DFT results

## triclinic Na2H4NiSe2O10 [No. 2]
PBEsol results
highest spin moment of any atom: 1.592 Bohr magnetons

## Rh2Co, (0001) film, about 13 Å thick ({111} on the underlying cubic axes), with Ir for the outermost Rh
PBEsol results
average nearest-neighbor distance: 2.543 Å
geometric thickness (center to center of the outermost atoms): 10.43 Å
first-neighbor distance from a substitutional site to the film's host atoms: 2.673 Å

## rhombohedral Ta2Nb2TiC5 [No. 160], vanadium at the Nb position (site 2 of 2), 1 of 8 replaced
SG4 results
electronic density of states near the Fermi level (within about 0.4 eV): 0.344 states/eV per atom

## monoclinic SrCaAg [No. 12], (110) slab, 16.1-Å-thick slab
LDA results
remark: doubtful: it includes the strain energy of another functional's geometry
surface energy per unit area: 0.9 J m⁻²

## trigonal Nb2C [No. 164], (10-10) slab, 5.4-Å-thick slab
r²SCAN results
electronic density of states near the Fermi level (within about 0.2 eV): 0.950 states/eV per atom

## orthorhombic BaAu3In3 [No. 59]
HISS results
calculated band-gap energy: 0.0 eV

## monoclinic In7GaAs5Sb3 [No. 6], neutral vacant As site (site 5 of 5), cell size N_atoms = 32
HSE06 results
calculated HOMO-LUMO gap: 0.000 eV

## cubic HfVCo4 [No. 216], neutral vacant vanadium site, cell size N_atoms = 24
PBEsol results
average outward displacement of the defect's nearest neighbors: 0.023 Å
displacement d_max of the most displaced host atom: 0.238 Å

## hexagonal AmCl3 [No. 176], (0001) slab, 8.2-Å-thick slab
PBEsol+U results
highest spin moment of any atom: 6.138 Bohr magnetons

## orthorhombic Ta5VRhNi [No. 25]
PBEsol results
bulk elastic modulus: 227 GPa

## Hf2TaPt9 [P4/mmm], Ti substituting for Hf, 1 in 4
r²SCAN results
remark: doubtful
net spin magnetisation per cell: 0.957 Bohr magnetons

## hexagonal Ti4AuGaC2 [No. 187], Ge at the Ga position, 1 of 4 replaced
r²SCAN results
electronic density of states near the Fermi level (within about 0.4 eV): 0.529 states/eV per atom

## orthorhombic BaHfS3 [No. 62], (001) slab, 6.9-Å-thick slab
r²SCAN results
remark: doubtful: the cells may differ in a second way, such as a distortion that only some of them made, so their differences needn't come from the stated change
conduction band minimum below the vacuum level: 4.0 eV

## MgAu5Al [P4/mmm], In substituting for Au (12-fold site), 1 in 20
r²SCAN+SOC results
substitutional energy: 0.2 eV

## hexagonal PuGa3, Al at the Ga position, 1 of 18 replaced
PET-OMat-S (machine-learned potential) results
remark: not the ground state
substitutional energy: 0.1 eV

## orthorhombic Ca2CuO3 [No. 71], (100) slab, 9.7-Å-thick slab
HSEsol results
work function Φ: 3.1 eV

## LaSAt [R-3m], As substituting for S, 1 in 8
rVV10 results
substitutional energy: 3.3 eV

## Nb2Mo2CN3 [P2/m], (110) surface, 12.7 Å film
r²SCAN results
electronic density of states near the Fermi level (within about 0.2 eV): 0.452 states/eV per atom

## Cu2TiF6 [P-31m]
PBEsol results
median ħω of optical transitions: 1.212 eV

## monoclinic Li6Ac2AsP3 [No. 8]
r²SCAN+D3(BJ)-ATM results
hole effective mass (harmonic mean over directions): 0.414 mₑ
mixing energy relative to Li3AcP2 and Li3AcAs2 in the P-3m1 structure: 1.960 meV per atom

## cubic ScCoPtGa [No. 216]
mTASK results
calculated band-gap energy: 0.0 eV

## monoclinic IrSiTe [No. 14], (001) slab, 14.5-Å-thick slab
HSE12s results
calculated band-gap energy: 0.0 eV

## rhombohedral InGaNAs [No. 160], (11-20) slab, 7.4-Å-thick slab
HISS results
conduction band minimum below the vacuum level: 4.3 eV

## TaSn2SSe5 [P3m1]
optB88-vdW results
electronic density of states near the Fermi level (within about 0.4 eV): 0.280 states/eV per atom